Q: What does r²SCAN give for Cm4Rh3Cu in Pmm2?
A: The net magnetisation is 0.00 μB per formula unit.

Q: What does r2SCAN+rVV10 give for RbAgCmTe3 in Cmcm?
A: The net magnetisation is 0.00 μB per formula unit.

Q: What does r²SCAN give for Cm2Rh3Cu in R-3m?
A: The net magnetisation is 0.00 μB per formula unit.

Task: estimate the r²SCAN result for BiCm3O3 in C2/m.
Answer: net magnetisation 0.00 μB per formula unit

Q: What does r²SCAN give for GaCmTeO6 in P-31c?
A: The net magnetisation is 0.00 μB per formula unit.

Q: What does r2SCAN+rVV10 give for Cs2AgCmBr6 in Fm-3m?
A: The net magnetisation is 0.00 μB per formula unit.

Task: estimate the r2SCAN+U result for Ca3CmTi4O12 in Pm.
Answer: net magnetisation 6 μB per formula unit, μ0M 0.31 T and spin polarization at the Fermi level -99 %

Q: What does r²SCAN give for Cm2B4O9 in P-1?
A: The net magnetisation is 0.00 μB per formula unit.